DFT results

Formula & Space group & Method & Result \\
\hline
MgV2O2(PO4)2 & P1 & r2SCAN+U & magnetic moment per atom 0.1 Bohr magnetons per atom \\
NiCo2Ti & P4/mmm & DFT-r2SCAN & μ_0M_s 0.46 T; spin polarization at the Fermi level -88 % \\
CdBrCl & R3m & r2SCAN+rVV10 & energy separation between the two highest valence bands 0.00 eV \\
Pt3MnLa2Ge4 & P-4m2 & DFT-r2SCAN & volume dependence of the magnetic moment, ∂ln m/∂ln V 0.45; B 122 GPa \\